DFT results

scalar-relativistic r2SCAN predicts that an isolated pair of neutral Cl and V atoms (lowest electronic state found, classical scattering by the repulsive part of the potential, Cl striking V at rest, by laboratory energy) (remark: not checked against measurements) has a nuclear stopping cross-section εn at an incident energy of 170 eV of 262 eV Å², a nuclear stopping cross-section εn at an incident energy of 509 eV of 466 eV Å², a nuclear stopping cross-section εn at an incident energy of 1696 eV of 754 eV Å² and a nuclear stopping cross-section εn at an incident energy of 5088 eV of 1020 eV Å².
scalar-relativistic r2SCAN predicts that a free pair of neutral cobalt and zinc atoms (lowest-energy state found, classical scattering from the repulsive branch, Zn incident on Co at rest, as a function of laboratory energy) (remark: not checked against measurements) has a nuclear stopping cross-section εn at an incident energy of 211 eV of 363 eV Å², a nuclear stopping cross-section εn at an incident energy of 633 eV of 676 eV Å², a nuclear stopping cross-section εn at an incident energy of 2109 eV of 1180 eV Å² and a nuclear stopping cross-section εn at an incident energy of 6328 eV of 1840 eV Å².
scalar-relativistic r2SCAN predicts that an isolated pair of neutral Al and Au atoms (lowest electronic state found, classical scattering by the repulsive part of the potential, Au striking Al at rest, by laboratory energy) (remark: not checked against measurements) has a nuclear stopping cross-section εn at an incident energy of 830 eV of 700 eV Å², a nuclear stopping cross-section εn at an incident energy of 2490 eV of 1300 eV Å², a nuclear stopping cross-section εn at an incident energy of 8300 eV of 2250 eV Å² and a nuclear stopping cross-section εn at an incident energy of 24900 eV of 3400 eV Å².
scalar-relativistic r2SCAN gives an isolated pair of neutral Ge and Hf atoms (lowest electronic state found, classical scattering by the repulsive part of the potential, Hf striking Ge at rest, by laboratory energy) (remark: not checked against measurements) a nuclear stopping cross-section εn at an incident energy of 346 eV of 646 eV Å², a nuclear stopping cross-section εn at an incident energy of 1037 eV of 1240 eV Å², a nuclear stopping cross-section εn at an incident energy of 3458 eV of 2340 eV Å² and a nuclear stopping cross-section εn at an incident energy of 10373 eV of 3950 eV Å².
scalar-relativistic r2SCAN gives the F–F pair (neutral atoms, isolated) (lowest electronic state found, classical scattering by the repulsive part of the potential, F striking F at rest, by laboratory energy) (remark: not checked against measurements) a nuclear stopping cross-section εn at an incident energy of 200 eV of 142 eV Å², a nuclear stopping cross-section εn at an incident energy of 600 eV of 241 eV Å², a nuclear stopping cross-section εn at an incident energy of 2000 eV of 354 eV Å² and a nuclear stopping cross-section εn at an incident energy of 6000 eV of 385 eV Å².
scalar-relativistic r2SCAN predicts that a free pair of neutral sulfur and zinc atoms (lowest-energy state found, classical scattering from the repulsive branch, Zn incident on S at rest, as a function of laboratory energy) (remark: not checked against measurements) has a nuclear stopping cross-section εn at an incident energy of 304 eV of 408 eV Å², a nuclear stopping cross-section εn at an incident energy of 912 eV of 729 eV Å², a nuclear stopping cross-section εn at an incident energy of 3039 eV of 1290 eV Å² and a nuclear stopping cross-section εn at an incident energy of 9118 eV of 1820 eV Å².
scalar-relativistic r2SCAN gives a free pair of neutral antimony and lanthanum atoms (lowest-energy state found, classical scattering from the repulsive branch, Sb incident on La at rest, as a function of laboratory energy) (remark: not checked against measurements) a nuclear stopping cross-section εn at an incident energy of 188 eV of 583 eV Å², a nuclear stopping cross-section εn at an incident energy of 563 eV of 1080 eV Å², a nuclear stopping cross-section εn at an incident energy of 1877 eV of 1990 eV Å² and a nuclear stopping cross-section εn at an incident energy of 5630 eV of 3180 eV Å².
scalar-relativistic r2SCAN predicts that a free pair of neutral chlorine and technetium atoms (lowest-energy state found, classical scattering from the repulsive branch, Tc incident on Cl at rest, as a function of laboratory energy) (remark: not checked against measurements) has a nuclear stopping cross-section εn at an incident energy of 376 eV of 561 eV Å², a nuclear stopping cross-section εn at an incident energy of 1129 eV of 1050 eV Å², a nuclear stopping cross-section εn at an incident energy of 3762 eV of 1800 eV Å² and a nuclear stopping cross-section εn at an incident energy of 11286 eV of 2620 eV Å².
scalar-relativistic r2SCAN predicts that an isolated pair of neutral Li and K atoms (lowest electronic state found, classical scattering by the repulsive part of the potential, K striking Li at rest, by laboratory energy) (remark: not checked against measurements) has a nuclear stopping cross-section εn at an incident energy of 663 eV of 296 eV Å², a nuclear stopping cross-section εn at an incident energy of 1990 eV of 387 eV Å², a nuclear stopping cross-section εn at an incident energy of 6634 eV of 480 eV Å² and a nuclear stopping cross-section εn at an incident energy of 19901 eV of 468 eV Å².
scalar-relativistic r2SCAN gives a free pair of neutral sodium and hafnium atoms (lowest-energy state found, classical scattering from the repulsive branch, Hf incident on Na at rest, as a function of laboratory energy) (remark: not checked against measurements) a nuclear stopping cross-section εn at an incident energy of 876 eV of 635 eV Å², a nuclear stopping cross-section εn at an incident energy of 2629 eV of 1100 eV Å², a nuclear stopping cross-section εn at an incident energy of 8764 eV of 1890 eV Å² and a nuclear stopping cross-section εn at an incident energy of 26292 eV of 2850 eV Å².
scalar-relativistic r2SCAN gives a free pair of neutral titanium and osmium atoms (lowest-energy state found, classical scattering from the repulsive branch, Ti incident on Os at rest, as a function of laboratory energy) (remark: not checked against measurements) a nuclear stopping cross-section εn at an incident energy of 125 eV of 156 eV Å², a nuclear stopping cross-section εn at an incident energy of 375 eV of 313 eV Å², a nuclear stopping cross-section εn at an incident energy of 1252 eV of 607 eV Å² and a nuclear stopping cross-section εn at an incident energy of 3755 eV of 983 eV Å².
scalar-relativistic r2SCAN predicts that an isolated pair of neutral Cr and Sr atoms (lowest electronic state found, classical scattering by the repulsive part of the potential, Sr striking Cr at rest, by laboratory energy) (remark: not checked against measurements) has a nuclear stopping cross-section εn at an incident energy of 269 eV of 491 eV Å², a nuclear stopping cross-section εn at an incident energy of 806 eV of 913 eV Å², a nuclear stopping cross-section εn at an incident energy of 2685 eV of 1640 eV Å² and a nuclear stopping cross-section εn at an incident energy of 8055 eV of 2450 eV Å².
scalar-relativistic r2SCAN predicts that an isolated pair of neutral C and Hg atoms (lowest electronic state found, classical scattering by the repulsive part of the potential, Hg striking C at rest, by laboratory energy) (remark: not checked against measurements) has a nuclear stopping cross-section εn at an incident energy of 1770 eV of 536 eV Å², a nuclear stopping cross-section εn at an incident energy of 5310 eV of 960 eV Å², a nuclear stopping cross-section εn at an incident energy of 17701 eV of 1620 eV Å² and a nuclear stopping cross-section εn at an incident energy of 53102 eV of 2250 eV Å².
scalar-relativistic r2SCAN gives an isolated pair of neutral Tc and La atoms (lowest electronic state found, classical scattering by the repulsive part of the potential, La striking Tc at rest, by laboratory energy) (remark: not checked against measurements) a nuclear stopping cross-section εn at an incident energy of 242 eV of 587 eV Å², a nuclear stopping cross-section εn at an incident energy of 726 eV of 1200 eV Å², a nuclear stopping cross-section εn at an incident energy of 2419 eV of 2300 eV Å² and a nuclear stopping cross-section εn at an incident energy of 7256 eV of 3750 eV Å².
scalar-relativistic r2SCAN predicts that a free pair of neutral lithium and gold atoms (lowest-energy state found, classical scattering from the repulsive branch, Li incident on Au at rest, as a function of laboratory energy) (remark: not checked against measurements) has a nuclear stopping cross-section εn at an incident energy of 104 eV of 15.0 eV Å², a nuclear stopping cross-section εn at an incident energy of 311 eV of 24.4 eV Å², a nuclear stopping cross-section εn at an incident energy of 1035 eV of 36.9 eV Å² and a nuclear stopping cross-section εn at an incident energy of 3106 eV of 47.0 eV Å².
scalar-relativistic r2SCAN gives a free pair of neutral ruthenium and bismuth atoms (lowest-energy state found, classical scattering from the repulsive branch, Bi incident on Ru at rest, as a function of laboratory energy) (remark: not checked against measurements) a nuclear stopping cross-section εn at an incident energy of 307 eV of 780 eV Å², a nuclear stopping cross-section εn at an incident energy of 920 eV of 1520 eV Å², a nuclear stopping cross-section εn at an incident energy of 3068 eV of 2900 eV Å² and a nuclear stopping cross-section εn at an incident energy of 9203 eV of 4880 eV Å².